Calculated properties

PBEsol predicts that MgZnO2 (P3m1) (+3% uniaxial strain along [0001]) has a ⟨ε_⊥⟩ of -0.902 %.
PBEsol predicts that ZrRuBi (P-62m, no. 189) has a density of electronic states g(E) within roughly 0.2 eV on either side of the Fermi level of 0.674 states/eV per atom.
MACE-MPA-0 (machine-learned potential) gives fluorite-type CoSi2 (Fm-3m, no. 225) a K_0 of 194 GPa. As measured, CoSi2 (Fm-3m) has a bulk modulus of 158 GPa (298 K, 660 A film on Si(100), from fitted C11 and C12, Brillouin scattering).
WC gives a 2D form of MoSSe an electron affinity of 4.00 eV.